First-principles data

When Sc4MgAg (P4/mmm) is calculated with DFT-LDA (remark: doubtful: it relaxed to a cell whose proportions differ from the given one's by over 8%), the density of states N(E) averaged over approximately EF ± 0.2 eV is 1.880 states/eV per atom.
We ran TASK on WZr2S6 (C2/m) and found that its density of states N(E) averaged over approximately EF ± 0.2 eV is 0.526 states/eV per atom.
We ran DFT (PBEsol) on BiSnInAu3 (R3) (strained +3.6% in shear between [11-20] and [1-100]) and found that its density of states N(E) averaged over approximately EF ± 0.2 eV is 0.414 states/eV per atom, its strain energy is 0.542 meV per atom and its σ_shear is 0.197 GPa.
We ran rSCAN on TiAg2 (P6/mmm) and found that its density of states N(E) averaged over approximately EF ± 0.2 eV is 0.807 states/eV per atom and its mean Fermi speed is 3.983 10⁵ m/s.
When RhRuTi2 (Fm-3m) is calculated with hybrid DFT (HSE06), the density of states N(E) averaged over approximately EF ± 0.2 eV is 0.620 states/eV per atom and the mean Fermi speed is 5.125 10⁵ m/s.
We ran HSE12s on Ga2B3As3Sb2 (Imm2) (at 16 GPa) and found that its density of states N(E) averaged over approximately EF ± 0.2 eV is 0.127 states/eV per atom.
When Ti3W2Ta4 (P-3m1) is calculated with MS0, the density of states N(E) averaged over approximately EF ± 0.2 eV is 1.404 states/eV per atom.
We ran HISS on AlHfC2 (P4/mmm) and found that its density of states N(E) averaged over approximately EF ± 0.2 eV is 0.485 states/eV per atom, its mean Fermi speed is 5.044 10⁵ m/s, its G_Hill is 102.1 GPa, its polycrystalline Young's modulus (Hill) is 262.7 GPa, its elastic stiffness coefficient c11 is 370.5 GPa and its elastic stiffness coefficient c12 is 184.9 GPa.
When Hf2SiN4 (P-3m1) (on the lattice of Hf2CN4) is calculated with M11-L, the density of states N(E) averaged over approximately EF ± 0.2 eV is 0.044 states/eV per atom.
We ran PBEsol+SOC on Ir7Ni (Fm-3m) and found that its density of states N(E) averaged over approximately EF ± 0.2 eV is 1.152 states/eV per atom, its maximum atom-resolved spin moment is 0.758 μ_B and its maximum on-site orbital magnetic moment (absolute value) is 0.023 μ_B.
When NiCuBa2Ge6 (Amm2) is calculated with DFT (PBEsol), the density of states N(E) averaged over approximately EF ± 0.2 eV is 0.316 states/eV per atom, the G_Hill is 46.44 GPa, the polycrystalline Young's modulus (Hill) is 115.4 GPa, the Poisson's ratio (Hill) is 0.243, the vL (polycrystal) is 4.453 km s⁻¹ and the isotropic aggregate VS is 2.596 km s⁻¹.
We ran hybrid DFT (HSE06) on ZnTiZr (I4mm) and found that its density of states N(E) averaged over approximately EF ± 0.2 eV is 0.662 states/eV per atom and its mean Fermi speed is 3.883 10⁵ m/s.
When ZrAgInAl (Pmmm) is calculated with r2SCAN+SOC, the density of states N(E) averaged over approximately EF ± 0.2 eV is 0.338 states/eV per atom and the mean Fermi speed is 6.256 10⁵ m/s.
We ran DFT (PBEsol) on Mo2WTaN4 (Amm2) and found that its density of states N(E) averaged over approximately EF ± 0.2 eV is 0.433 states/eV per atom, its G_Hill is 191.1 GPa, its polycrystalline Young's modulus (Hill) is 490.4 GPa, its Poisson's ratio (Hill) is 0.283, its vL (polycrystal) is 7.090 km s⁻¹ and its isotropic aggregate VS is 3.901 km s⁻¹.
We ran optB88-vdW on MoScB2 (Amm2) and found that its density of states N(E) averaged over approximately EF ± 0.2 eV is 0.385 states/eV per atom and its mean Fermi speed is 4.223 10⁵ m/s.
When TiHf2C3 (I4/mmm) is calculated with DFT (r2SCAN), the density of states N(E) averaged over approximately EF ± 0.2 eV is 0.122 states/eV per atom, the G_Hill is 190.9 GPa, the polycrystalline Young's modulus (Hill) is 457.1 GPa, the elastic stiffness coefficient c11 is 505.8 GPa, the elastic stiffness coefficient c12 is 134.1 GPa and the elastic stiffness coefficient c13 is 113.6 GPa.